1. LaPt4Ag [F-43m, no. 216], Cd at the Ag position (Cd_Ag), substitution level 1/4: r2SCAN+D3(BJ)-ATM+SOC density of states within about 0.4 eV of the Fermi energy 0.544 states/eV per atom
2. Hf4Ru7Si6 [Im-3m, no. 229]: HSE03 density of states within about 0.4 eV of the Fermi energy 0.328 states/eV per atom
3. ZrCoSi [Pnma, no. 62]: r²SCAN density of states within about 0.4 eV of the Fermi energy 0.654 states/eV per atom
4. LaFeSi2 [Cmcm, no. 63]: r²SCAN density of states within about 0.4 eV of the Fermi energy 0.544 states/eV per atom
5. Rh2PtSn [P4/mmm]: r2SCAN+SOC density of states within about 0.4 eV of the Fermi energy 0.782 states/eV per atom
6. MgTaRu2 [Fm-3m, no. 225]: v2-sregTM density of states within about 0.4 eV of the Fermi energy 0.724 states/eV per atom
7. MgHf4In5 [P4/mmm, no. 123], neutral In-on-Mg antisite defect (In_Mg), calculated in a cell of 40 atoms: GGA-PBEsol density of states within about 0.4 eV of the Fermi energy 0.595 states/eV per atom
8. Ta2NbIn2S6 [C2, no. 5], neutral S self-interstitial (S_i), calculated in a cell of 33 atoms: optB88-vdW density of states within about 0.4 eV of the Fermi energy 0.285 states/eV per atom